crystal & symmetry & system & method & result \\
\hline
TiNbVW & F-43m & at 6 GPa & HSE06 & frequency of the lowest Γ-point optical mode (negative values denote imaginary frequencies) 157.1 cm-1 \\
tetragonal Sr$_2$NbO$_4$ & I4/mmm & - & HSE06 & frequency of the lowest Γ-point optical mode (negative values denote imaginary frequencies) 90.00 cm-1 \\
tetragonal Ir$_2$PtNi & I-4m2 & (001) biaxial strain, ε$_∥$ = +1.5%, ε$_⊥$ = 0 & PET-OMat-S (machine-learned potential) & frequency of the lowest Γ-point optical mode (negative values denote imaginary frequencies) 123.9 cm-1 \\
tetragonal AuCu$_2$AsTe$_4$ & I-42m & - & PBEsol & frequency of the lowest Γ-point optical mode (negative values denote imaginary frequencies) 37.49 cm-1 \\
hexagonal zinc telluride (ZnTe) & P6$_4$22 & +1.5% [0001] uniaxial strain & WC & frequency of the lowest Γ-point optical mode (negative values denote imaginary frequencies) 43.61 cm-1 \\
Ga3Al4As7 & R3m & - & r2SCAN & frequency of the lowest Γ-point optical mode (negative values denote imaginary frequencies) 37.96 cm-1; average κ$_L$ at 300 K 36.62 W/mK; lattice thermal conductivity perpendicular to the c axis at 300 K 42.63 W/mK; lattice thermal conductivity parallel to c (300 K) 24.59 W/mK; orientation-averaged phonon thermal conductivity at 300 K for isotopically pure material 37.12 W/mK \\
Ti2PdCu & P4/mmm & - & r2SCAN & frequency of the lowest Γ-point optical mode (negative values denote imaginary frequencies) 96.91 cm-1 \\
trigonal Hf$_2$C & P-31m & - & HSE06 & frequency of the lowest Γ-point optical mode (negative values denote imaginary frequencies) 47.27 cm-1 \\
orthorhombic CaRhAg & Imma & - & PBEsol & frequency of the lowest Γ-point optical mode (negative values denote imaginary frequencies) 69.42 cm-1; electron-phonon interaction constant lambda 0.495; electron mean free path λ (300 K) 4.933 nm \\
rhombohedral BaLa$_2$Ir & R3m & - & PBEsol & frequency of the lowest Γ-point optical mode (negative values denote imaginary frequencies) 27.81 cm-1 \\
orthorhombic MnCo & Pmma & - & SOGGA & frequency of the lowest Γ-point optical mode (negative values denote imaginary frequencies) 162.6 cm-1 \\
hexagonal ordered Hf$_{1.5}$Zr$_{0.5}$NbN$_3$ & P-6m2 & - & MACE-MPA-0 (machine-learned potential) & frequency of the lowest Γ-point optical mode (negative values denote imaginary frequencies) 68.68 cm-1 \\